First-principles data

| Compound | Symmetry | System | Theory | Remark | Result |
|---|---|---|---|---|---|
| low quartz (SiO$_{2}$) | - | lithium at an interstitial site next to silicon-site aluminum, charge 0, atom: Al with 4 O at 1.70 to 1.77 Å and 1 Li at 2.60 Å, part of the defect | r2SCAN meta-GGA | - | ground-state q$_{Bader}$(Al) 2.49 e |
| titanium silicide Ti$_{5}$Si$_{3}$ | P6$_{3}$/mcm | silicon-site antimony, rich limits from the elemental reference phases or the onset of spontaneous vacancy formation, neglecting secondary compound phases | PBEsol on r2SCAN geometries | not checked against measurements | dissolution energy of Sb from bulk Sb (Ti-rich) -1.28 eV; dissolution energy of Sb from bulk Sb (Si-rich) 0.96 eV |
| transfer of one chlorine atom from SiHCl$_{3}$* to the surface, leaving SiHCl$_{2}$*, on NiSi(111) (Ni/Si-terminated, 8.6 preadsorbed CO/nm²) | - | surface cell area 1.16 nm² | optB88-vdW//rev-vdW-DF2 | the same calculation in rev-vdW-DF2 missed its lab check on clean surfaces' barriers; the barrier may be too high, as the path starts above the reactants' lowest state; the surface itself rearranges; the layer rearranges into a higher form than its reference, and a lower one may exist; further bonds break past the saddle | apparent activation barrier, referenced to the gas-phase reactant 1.93 eV; transition-state destabilisation relative to the clean surface, both energies referenced to the gas (positive = less stable) 1.68 eV |
| complex of one oxygen vacancy and 2 hydrogen atoms near the interface of HfO$_{2}$ on Si(001) | - | 2.7 Å deep in a-HfO$_{2}$ from interface 1 (top (001) surface of Si) | HSE06 hybrid DFT | one site in one model; a nearby site is lower; a lower state of another sort isn't counted; a lower structure may be missing; not checked against measurements | passivation energy E$_{pass}$ vs. molecular H$_{2}$ (E$_{F}$ = E$_{v}$ + E$_{g}$/2 of Si, exothermic if negative) -0.40 eV |
| CuAu-type In$_{0.5}$Ga$_{0.5}$As | - | gallium-site silver, In and Ga in alternate (001) planes (the real alloy is mostly random), charge 0, atom: Ga with 4 As at 2.42 to 2.49 Å, 4.3 Å from the defect | r2SCAN ΔSCF | such values missed their lab check, which had only other elements; the ground state's spin is unsure; one k-point can split like atoms by about 0.3 eV; less sure, as charge may have moved towards the hole | ΔE$_{B}$(Ga 2p) relative to the perfect crystal -0.20 eV; core-hole screening component of the gallium 2p XPS chemical shift vs. the defect-free crystal -0.04 eV |
| gaseous BH2(iPr) | - | name: isopropylborane | G0W0@ωB97X-D3(BJ)//ωB97X-D3(BJ) | not checked against measurements | binding energy of occupied level 9 counted down from the HOMO, degenerate levels counted once 22.4 eV; binding energy of occupied level 10 counted down from the HOMO, degenerate levels counted once 25.0 eV |
| the gas-phase insertion TiBr4 + GeH2 → Ti(GeH2Br)Br3 | - | - | transition-state theory with Eckart tunneling on PW6B95-D3(BJ)//ωB97X-D3(BJ) | the same calculation in ωB97M-V missed its lab check on rates; overstated, as the saddle lies below the reactants; may be far slower at low pressure | decadic logarithm of the reaction rate constant in cm³ per molecule per second at 100 °C in the high-pressure limit -9.7; decadic logarithm of the reaction rate constant in cm³ per molecule per second at 200 °C in the high-pressure limit -10.1; decadic logarithm of the reaction rate constant in cm³ per molecule per second at 300 °C in the high-pressure limit -10.5; decadic logarithm of the reaction rate constant in cm³ per molecule per second at 400 °C in the high-pressure limit -10.9 |
| interstitial La in amorphous MgSiO$_{3}$ | - | averaged over the lowest-energy site in each cell | HSE06 on r2SCAN geometries | not checked against measurements; a learned potential made the glass; a charge between them is left out, as it didn't stay on the guest | transition level ε(3+/+) measured from the VBM 4.26 eV |
| reaction ScCp2Cl* → ScCpCl* + (Cp)* on Al/Sc-terminated Al3Sc(111) precovered with 10.3 H per nm² | - | surface cell area 2.03 nm² | harmonic transition-state theory on r2SCAN+rVV10//rev-vdW-DF2 | the same calculation in rev-vdW-DF2 missed its lab check on clean surfaces' barriers; DFT didn't follow the whole path; may be too fast, as any rise to the separated fragments isn't counted | log10 of the forward rate constant in s⁻¹ at 200 °C 0.9; log10 of the forward rate constant in s⁻¹ at 300 °C 3.0; log10 of the forward rate constant in s⁻¹ at 400 °C 4.4 |
| Cu$_{2}$O(111) (clean surface) | - | etch step *Cu + *OH + HCl(g) → *Cu-Cl + H2O(g) (HCl turning OH into H2O; once the site has reacted with 1 HCl), 1.24 nm² surface cell | RPBE//r2SCAN+rVV10 | not checked against measurements; other bonds change too; the surface is metastable, as it has a lower form | E$_{ads}$ of the reactant (negative if bound) 0.01 eV; reaction energy from separated reactants to separated products -0.99 eV; energy of the separated products relative to the separated reactants for the best site found -0.98 eV; reaction energy from separated reactants to adsorbed products -0.84 eV; desorption energy of the gas-phase product -0.15 eV |
| amorphous In-Ga-Zn-O (In:Ga:Zn = 1:1:4) | - | Zn atom (bonded to 3 O and 1 H; to 4 O without the defect; 1.83 Å from the defect) at an O vacancy holding one H (charge +1; as H on metal; the missing O was bonded to 1 In, 1 Ga and 2 Zn; nearest metals Ga at 1.8 Å, Zn at 2.0 Å, In at 2.5 Å, Zn at 2.6 Å and Ga at 3.2 Å) | HSE06 on r2SCAN geometries | such values missed their lab check; a learned potential made the glass | ⁶⁷Zn quadrupolar coupling constant C_Q -24.7 MHz |
| monoclinic HfO$_{2}$ | P2$_{1}$/c | vacancy on the oxygen sublattice next to a vacancy on the hafnium sublattice, O site, CN = 3 (Hf), d$_{avg}$ = 2.08 Å, M = 0 μB (q = -2), 1 μB (q = -3), metastable at q = -3 | DD-r2SCAN | the host also self-traps holes; such values missed their lab check | vertical emission energy for radiative hole capture at charge state -3 4.14 eV |